Simulation summary

According to rev-vdW-DF2, CF$_3$C(O)CC(CF$_3$)O* → CF$_2$C(O)CC(CF$_3$)O* + F*, Al/Cu-terminated θ-CuAl$_2$(101) has a C-F distance in the transition state (breaking bond) of 1.61 Å, a magnitude of the transition state's imaginary frequency (rigid slab) of 228 cm-1, a net Bader charge on the adsorbate in the transition state of -3.49 e and a zero-point correction to the forward barrier of -0.05 eV.